r2SCAN predicts that a (010) slab of CdZn4Se3Te2 [#44] (4.2 Å film) has a conduction band minimum below the vacuum level of 3.2 eV.